DFT results

ordered In0.5Al0.5P0.25As0.75 [Cmm2, No. 35] (+1.5% equibiaxial strain in (001)) was studied in HSE, where its atomic volume equals 25.1 Å³ per atom.
Pb4GeSe5 [I4, No. 79] was studied in mBEEF, where its average electron effective mass equals 0.26 m₀.
BeMg3N2O [P4/mmm, No. 123] was studied in GGA-PBEsol, where its Voigt–Reuss–Hill shear modulus equals 72.15 GPa, its Young's modulus (Voigt–Reuss–Hill average) equals 182.8 GPa, its single-crystal elastic constant C11 equals 284.5 GPa, its single-crystal elastic constant C12 equals 26.43 GPa and its single-crystal elastic constant C13 equals 59.65 GPa.
AlCo5 [P4/mmm, No. 123] was studied in HSE, where its average DOS within approximately ±0.2 eV of the Fermi level equals 0.326 states/eV per atom, its spin polarization around the Fermi energy equals -36.73 % and its largest atomic spin magnetic moment equals 1.990 μ_B.
kesterite SnHgCu2Se4 was studied in PET-MAD-S 1.6 (machine-learned potential), where its single-crystal elastic constant C44 equals 28.97 GPa, its Hill-averaged Poisson ratio equals 0.347, its isotropic aggregate V_P equals 3.603 km s⁻¹, its S-wave velocity of the polycrystalline material equals 1.742 km s⁻¹ and its θ_D from elastic constants equals 200.0 K.
Within r²SCAN, Ga2BN3 [Imm2] (at 10 GPa) (remark: without LO-TO splitting) is found to have a top zone-centre optical mode of 948 cm-1.
AlAuSe2 [R-3m, No. 166] was studied in r²SCAN, where its a-axis lattice constant equals 3.752 Å, its cell parameter along the c axis equals 22.54 Å, its density ρ equals 6.921 g cm⁻³ and its average nearest-neighbor distance ⟨d_NN⟩ equals 2.448 Å.
Within HSEsol, Sn2WSe6 [P-6m2, No. 187] (in the WMo2Se6 lattice) is found to have a calculated E_g of 0.00 eV.